Calculated properties

crystal	space group	functional	result
CoPdGe2	No. 26	r²SCAN	bulk elastic modulus 138 GPa
Fr2NaLuI6	No. 225	r2SCAN+rVV10	formation energy from the elements -1.6 eV per atom
Sr4WN4Cl2	No. 11	r²SCAN	energy spacing of the two uppermost valence bands 0.00 eV
La2MgPd3Sb4	No. 115	r²SCAN	interband contribution to ε2 at 0.5 eV 27; interband contribution to ε2 at 0.75 eV 18; interband contribution to ε2 at 1 eV 16; interband contribution to ε2 at 1.25 eV 16; interband contribution to ε2 at 1.5 eV 18; interband contribution to ε2 at 2 eV 17
Fe2Pt3Ag	No. 123	r²SCAN	R(450 nm) 60 %; R(550 nm) 61 %; R(633 nm) 62 %; R(650 nm) 62 %
TiP2	No. 129	r²SCAN	Ti-site Vzz -1.60 ×10²¹ V/m²; EFG asymmetry (Ti) 0.00; Ti quadrupolar coupling constant CQ (absolute value) 9.56 MHz; highest Ti NQR frequency 2.05 MHz
hexagonal RbMgF3	-	r²SCAN	E_hull 0.0 meV per atom; atomisation energy per atom 4.56 eV per atom; density ρ 3.98 g/cc
VMn6Al5	No. 71	r2SCAN+SOC	MAE/V 0.036 MJ/m³; magnetic anisotropy energy (MAE) 0.0053 meV per magnetic atom; magnetic anisotropy field HK 0.074 T; magnetic hardness parameter √(K/(μ₀M_s²)) 0.17; upper bound on (BH)_max 67 kJ/m³; μ₀M_spin 1.21 T
Ca4AgIn12	No. 229	r²SCAN	mean Bader effective charge QB of Ca 1.34 e; mean Bader effective charge QB of Ag -0.57 e; mean Bader effective charge QB of In -0.40 e
Ti3V3Pd2	No. 25	r²SCAN	G 72.0 GPa; Young modulus 187 GPa; Poisson's ratio ν 0.30; density ρ 7.10 g/cc; bulk modulus (K) 154 GPa; universal anisotropy 0.14
YPtSi	P-6m2	r²SCAN	visible transmittance T_vis at a film thickness of 10 nm 48 %; hyperbolic spectral bandwidth Δ(ħω) 0.00 eV; average imaginary part of the interband relative permittivity (800–2500 nm) 21
Zr2VB6	No. 191	r²SCAN	plasma frequency ωp 3.60 eV; root mean square (RMS) electron velocity on the Fermi surface 4.71 ×10⁵ m/s; λ × ρ0 19.5 ×10⁻¹⁶ Ω m²; ħω_p,min 3.41 eV; largest principal value of ωp 3.94 eV; figure of merit ρλ along the optimal transport axis 15.6 ×10⁻¹⁶ Ω m²
Li5AlS4	No. 11	r²SCAN	Pugh ratio (K/G) 2.04; longitudinal elastic wave velocity (vl) 5.65 km s⁻¹; transverse elastic wave velocity vt 3.08 km s⁻¹; mean sound velocity vm 3.43 km s⁻¹; Debye temperature (ΘD) 400 K; minimum lattice thermal conductivity 1.0 W/mK
Y2CoAu	No. 123	r²SCAN	C_abs/V of a small sphere in water (400–700 nm) 20 μm²/μm³; C_abs/V of a small sphere in water (700–1350 nm) 8.5 μm²/μm³
ε-Cu3Sn	No. 63	r²SCAN	real dielectric function ε1(633 nm) 0.32; imaginary part of the dielectric function at 633 nm 16
Ca4In3	No. 166	r²SCAN	interband contribution to ε2 at 0.5 eV 62; interband contribution to ε2 at 0.75 eV 36; interband contribution to ε2 at 1 eV 36; interband contribution to ε2 at 1.25 eV 33; interband contribution to ε2 at 1.5 eV 23; interband contribution to ε2 at 2 eV 15
HfNbMnFe	F-43m	r²SCAN	magnetic moment 0.0 μB/atom
Ag5(AsO4)Se	No. 129	r²SCAN	As-site Vzz -0.38 ×10²¹ V/m²; EFG asymmetry (As) 0.00; As quadrupolar coupling constant CQ (absolute value) 2.84 MHz; highest As NQR frequency 1.42 MHz; O-site Vzz 10.9 ×10²¹ V/m²; EFG asymmetry (O) 0.11
SrNiAuP	No. 129	r²SCAN	average volume of strontium atoms by Bader partitioning 18.7 Å³; average volume of nickel atoms by Bader partitioning 12.1 Å³; average volume of gold atoms by Bader partitioning 26.4 Å³; average volume of phosphorus atoms by Bader partitioning 22.8 Å³
Rb3LiU3Se8	No. 166	r2SCAN+rVV10	in-plane (ab) electron effective mass 3.3 m_0
Rb2NaBr3	No. 15	r2SCAN+SOC	valence-band spin splitting 0.00 meV; VB spin-splitting coefficient α 0.00 eV Å; CB spin splitting 0.00 meV; spin-splitting parameter α of the conduction band 0.00 eV Å
MnFe2P	No. 82	r²SCAN	volume per atom 12 Å^3/atom
Fe4GaAl5	Pmmm	r²SCAN	G 74.9 GPa; Young modulus 184 GPa; Poisson's ratio ν 0.23; density ρ 5.49 g/cc; bulk modulus (K) 110 GPa; universal anisotropy 1.8
RhCuZnGa	Pmmm	r²SCAN	partial DOS of Rh 4d states at EF per eV and Rh atom 0.83; partial DOS of Cu 3d states at EF per eV and Cu atom 0.18; partial DOS of Zn 3d states at EF per eV and Zn atom 0.020; partial DOS of Ga 4s states at EF per eV and Ga atom 0.063; partial DOS of Ga 4p states at EF per eV and Ga atom 0.55